crystal  case  method  remark  result
H2O* → OH* + H* on Ir(111) with 2.5 Me-amd per nm²  1.61 nm² cell, Me-amd: N,N'-dimethylacetamidinate  RPBE//rev-vdW-DF2  not checked against measurements  ΔrE for separately adsorbed species 0.62 eV
mono-H-terminated Ge(111), one H per top-layer Ge  etch step (*Ge)2GeCl2 + Cl(g) → (*Ge)GeCl3 + *Ge• (Cl• breaking the Ge-Ge back bond; once the site has reacted with 1 HCl), cell area 1.25 nm²  HSE06-D3(BJ)//r2SCAN+rVV10  not checked against measurements; its electronic state is in doubt; without the halogen atom's spin-orbit coupling  energy of the product relative to the separated reactants -1.54 eV
O-modified Mo(110) with 0.5 ML O in three-fold hollows ((2×1) periodicity)  etch step *Mo + *OH + HBr(g) → *Mo-Br + H2O(g) (HBr turning OH into H2O; once the site has reacted with 1 HBr), cell area 1.12 nm²  r2SCAN+rVV10  not checked against measurements; other bonds change too  ΔE (separated reactants → separated products, best site) -0.79 eV
CHCCHCC* → CHCC* + CHC* on the Al/Ir-terminated IrAl(110) surface with 15.6 preadsorbed Al atoms/nm²  A = 1.02 nm²  optB88-vdW//rev-vdW-DF2  not checked against measurements; the surface itself rearranges; the products may have a lower form, or attract  ΔrE for separately adsorbed species 0.98 eV
reaction HfCp2(NH)* → HfCp(NH)* + (Cp)* on Hf/N-terminated HfN(100)  -  r2SCAN+rVV10//rev-vdW-DF2  this method puts whole depositions too far uphill; an adsorbate's ring lies on the surface, and has nearly left its metal  ΔrE for separately adsorbed species -0.26 eV
dissociation of adsorbed SiCl4 into SiCl3* and Cl* on the Ru/Si-terminated (110) surface of CsCl-type RuSi at an extra Si precoverage of 14.4 nm⁻²  A = 0.97 nm²  rev-vdW-DF2  not checked against measurements; the surface itself rearranges  ΔrE for separately adsorbed species -0.73 eV
bare Ta(110)  reaction SiH2Cl* → SiH2* + Cl* (further dissociation; following SiH2Cl2 → SiH2Cl* + Cl*; the grafted Si is bonded to three Ta of the surface), 1.23 nm² cell  r2SCAN+rVV10  not checked against measurements; its electronic state is in doubt  reaction energy -1.33 eV
bare a-Al2O3  ligand transfer O* + COF2 → O-COF* + F*, which hands F to a top Al atom (originally bonded to 3 O), cell area 1.11 nm²  RPBE//r2SCAN+rVV10  not checked against measurements; a halogen has also taken the site of a surface O; one patch of a glass that a learned potential made  ΔE (separated reactants → product, best site) -2.33 eV
transfer of one hydrogen atom from NH3* to the surface, leaving NH2*, on Ru(10-15) initially covered with 1.8 EtCp groups/nm²  A = 1.69 nm²  RPBE//rev-vdW-DF2  not checked against measurements  ΔrE for separately adsorbed species -0.80 eV
the reaction CHCHCHCHCHC* → CHCCHCHCHC* + H* on Al/Ru-terminated RuAl(110)  -  RPBE//rev-vdW-DF2  not checked against measurements  ΔrE for separately adsorbed species -0.63 eV
bare Si0.5Ge0.5(100) in the p(2×2) buckled-dimer reconstruction  etch step XeF2(g) → F (on 1 Si) + XeF (on 1 Ge) (XeF2 breaking its Xe-F bond), in-plane cell area of 1.22 nm²  rev-vdW-DF2//r2SCAN+rVV10  not checked against measurements; one random arrangement of the alloy  energy change on forming the product from the separated reactants -3.76 eV
Si(100)-(2×1), with one Cl on each dimer atom  etch step (*Si)2(*SiCl)SiCl → the surface without it + SiCl2(g) (SiCl2 leaving, with its neighbour's Cl; doped with As; As in place of a subsurface Si, two bonds from the site), 1.18 nm² cell  RPBE//r2SCAN+rVV10  r2SCAN+rVV10 missed its lab check on desorption; a state is metallic, and so sensitive to the k-mesh; for the first to leave a perfect terrace; for very heavy doping, and the dopant's effect is uncertain by about 0.1 eV  reaction energy to separated products 3.39 eV
otherwise clean GaP(110) surface  reaction Ga(CH3)2* → GaCH3* + CH3* (decomposition of an adsorbed fragment; the group's CH3 moves to a surface Ga atom that is bonded to its site, and its Ga atom bonds to a surface Ga atom that is bonded to its site) at two bonded surface atoms (Ga-CH3 and P-Ga(CH3)2), simulation cell of area 1.25 nm²  HSE06-D3(BJ)//r2SCAN+rVV10  not checked against measurements  reaction energy 0.16 eV
HCOOH* → HCO* + OH* on rhodium(211) with a preadsorbed acac layer of 1.7 acac per nm²  1.78 nm² cell, acac: acetylacetonate  optB88-vdW//rev-vdW-DF2  not checked against measurements  ΔrE for separately adsorbed species -0.58 eV
amorphous Zn2SiO4  reaction Si-O + HCl → Si-Cl + H-O of one molecule with one Si-O bond, at one 1.65 Å bond picked for a low transition state, with the attacked Si bonded to 4 O, and the leaving O to 1 Si and 3 Zn at angles of 89°, 121° and 123° to the bond  r2SCAN on r2SCAN+rVV10 geometries  the same calculation in r2SCAN+rVV10 missed its lab check on reaction energies; a learned potential made the glass; other bonds change too; the search is unsure in glasses with a metal; the molecule splits at another bond first; the attacked bond doesn't fully break  energy of reaction from the separated gas molecule and glass, negative when energetically favored 1.06 eV
the reaction NiCp(NO)* → Ni(cyclo[CCHCHCHCH])(NO)* + H* on Al-terminated NiAl(100)  -  optB88-vdW//rev-vdW-DF2  this method puts whole depositions too far uphill; an adsorbate's ring lies on the surface, and has nearly left its metal  ΔrE for separately adsorbed species -0.30 eV